Computed values

With ωB97M-V//PBE0-D3(BJ) in PySCF, we obtain for the gas-phase reaction BH2OH → BHOH + H (remark: not checked against measurements) an enthalpy of reaction at 298 K of 438.2 kJ/mol.

With rev-vdW-DF2, we obtain for subsurface interstitial S under the Si-terminated C54-TiSi2(111) surface (axes a < b < c, 1.5 S atoms/nm², most stable site up to 2.15 Å deep) (remark: the clean surface is partly reconstructed; a host atom moved far off its site; metastable, as a structure with a displaced host atom lies lower) a S height above the topmost atoms of the clean surface of -2.57 Å, a distance from the sulfur atom to its nearest silicon neighbor of 2.16 Å, a distance from the sulfur atom to its nearest titanium neighbor of 2.34 Å and a net Bader charge of S of -1.43 e.

With HSE06 on r2SCAN+rVV10 geometries, we obtain for a 4-layer stack of BN in Ab Ca Ac Ca stacking (sites lettered from the bottom, anions in capitals) (remark: not checked against measurements) a calculated bandgap of 5.63 eV.

Calculations on bis(acetylacetonato)dioxomolybdenum adsorbed on a full inhibitor layer of aniline (bound by aniline → C6H6N* + ½ H2; 2.6 per nm²) on bare Mo(110) surface (1.54 nm² supercell) with transition-state theory on r2SCAN+rVV10 (remark: not checked against measurements; with estimated vibrations) yield an Arrhenius activation energy of molecular desorption at 250 °C of 1.07 eV, a log10 of the prefactor of molecular desorption in s⁻¹ at 250 °C of 18.6, a 150 °C rate constant for desorption as the intact molecule, as log10(k/s⁻¹) of 5.8, a 250 °C rate constant for desorption as the intact molecule, as log10(k/s⁻¹) of 8.3 and a 350 °C rate constant for desorption as the intact molecule, as log10(k/s⁻¹) of 9.9.